Computed values

| Formula | Method | E − E_start [eV] |
|---|---|---|
| Si: silicon with 4 O added and 1 Si removed, structure 9b5f59 | DFT-r2SCAN | -0.89 |
| HfO2: monoclinic HfO2 with 1 O and 2 Ta added, and 2 Hf removed, in charge state +1, structure c6e270 | PBEsol | -1.79 |
| GaN: GaN with 1 F, 1 O and 2 H added, and 1 Ga and 1 N removed, in charge state −1, structure c59cad | DFT-r2SCAN | -7.11 |